Calculations on ReTcLa2Na4N8 (C2, no. 5) with rVV10 (remark: doubtful: it includes the strain energy of another functional's geometry) yield a mixing enthalpy with respect to I-4 Na2LaReN4 and I-4 Na2LaTcN4 of 0.027 meV atom⁻¹.